Calculated properties

Cm2CCl2 (P-3m1, #164) | r2SCAN+rVV10 | Cm-site μ_spin magnitude (incl. SO coupling) 6.40 μ_B | modulus of the C atomic spin moment with SO coupling 0.25 μ_B | total spin mag. moment incl. SO coupling 13.66 μB per formula unit
Yb5Si3O12S (P63/m) | r²SCAN | modulus of the Yb atomic spin moment with SO coupling 0.65 μ_B | total spin mag. moment incl. SO coupling 3.31 μB per formula unit
Am(CN2)Cl (P21/m, #11) | r²SCAN | modulus of the Am atomic spin moment with SO coupling 5.41 μ_B | total spin mag. moment incl. SO coupling 5.83 μB per formula unit
AgBiCoF6 (P-31c) | r2SCAN+U | modulus of the Co atomic spin moment with SO coupling 2.64 μ_B
NiHfCl6 (P-31c, #163) | r2SCAN+U+rVV10 | modulus of the Ni atomic spin moment with SO coupling 1.67 μ_B
V2MnNiIr2Al2 (P-4m2) | r²SCAN | modulus of the V atomic spin moment with SO coupling 1.11 μ_B | modulus of the Mn atomic spin moment with SO coupling 2.85 μ_B | modulus of the Ni atomic spin moment with SO coupling 0.62 μ_B | total spin mag. moment incl. SO coupling 0.07 μB per formula unit
Rb3Np2ZrSe6 (C2/m, #12) | r2SCAN+rVV10 | modulus of the Np atomic spin moment with SO coupling 3.61 μ_B | modulus of the Zr atomic spin moment with SO coupling 0.49 μ_B | total spin mag. moment incl. SO coupling 8.75 μB per formula unit
PdIrO4 (I41md, #109) | r²SCAN | modulus of the Pd atomic spin moment with SO coupling 0.06 μ_B | modulus of the Ir atomic spin moment with SO coupling 0.20 μ_B | total spin mag. moment incl. SO coupling 0.00 μB per formula unit
Na2CaOsCl8 (P2/m, #10) | r2SCAN+rVV10 | modulus of the Os atomic spin moment with SO coupling 1.09 μ_B
HgTaSe2 (P-6m2, #187) | r2SCAN+rVV10 | modulus of the Ta atomic spin moment with SO coupling 0.28 μ_B | total spin mag. moment incl. SO coupling 0.61 μB per formula unit
Na3CeNp2Se6 (C2/m, #12) | r2SCAN+rVV10 | modulus of the Ce atomic spin moment with SO coupling 1.04 μ_B | modulus of the Np atomic spin moment with SO coupling 3.59 μ_B | total spin mag. moment incl. SO coupling 8.75 μB per formula unit
NiRh2Ir2 (Immm, #71) | r²SCAN | modulus of the Ni atomic spin moment with SO coupling 0.27 μ_B | total spin mag. moment incl. SO coupling 0.41 μB per formula unit
Al2PuAmO6 (I-42m) | r2SCAN+U | modulus of the Pu atomic spin moment with SO coupling 4.33 μ_B | modulus of the Am atomic spin moment with SO coupling 5.41 μ_B | total spin mag. moment incl. SO coupling 10.70 μB per formula unit
NaHgNpBr6 (P312) | r2SCAN+U | modulus of the Np atomic spin moment with SO coupling 3.63 μ_B
K5NpO5 (C2, #5) | r²SCAN | modulus of the Np atomic spin moment with SO coupling 1.62 μ_B
BaCoPaO5 (C2/c, #15) | r2SCAN+U | modulus of the Co atomic spin moment with SO coupling 2.86 μ_B
Ce2PoO2 (I4/mmm) | r²SCAN | modulus of the Ce atomic spin moment with SO coupling 0.91 μ_B | total spin mag. moment incl. SO coupling 1.98 μB per formula unit
Mn3NpO6F2 (C2/m, #12) | r2SCAN+U | modulus of the Np atomic spin moment with SO coupling 1.18 μ_B | total spin mag. moment incl. SO coupling 13.92 μB per formula unit
K4Ac3PuO8 (R-3m, #166) | r²SCAN | modulus of the Pu atomic spin moment with SO coupling 4.28 μ_B | total spin mag. moment incl. SO coupling 4.85 μB per formula unit
Mo2Ni3Ir4 (C2/m, #12) | r²SCAN | modulus of the Ni atomic spin moment with SO coupling 0.00 μ_B | total spin mag. moment incl. SO coupling 0.00 μB per formula unit
Sr2GdBiO6 (P21/c, #14) | r²SCAN | modulus of the Gd atomic spin moment with SO coupling 6.81 μ_B
Tl3Cr2PaSe6 (C2/m, #12) | r2SCAN+rVV10 | modulus of the Cr atomic spin moment with SO coupling 3.38 μ_B | modulus of the Pa atomic spin moment with SO coupling 0.41 μ_B | total spin mag. moment incl. SO coupling 7.87 μB per formula unit
NiIr4 (R-3m, #166) | r²SCAN | modulus of the Ni atomic spin moment with SO coupling 0.63 μ_B | total spin mag. moment incl. SO coupling 0.67 μB per formula unit
SnReF6 (Fm-3m, #225) | r²SCAN | modulus of the Re atomic spin moment with SO coupling 1.46 μ_B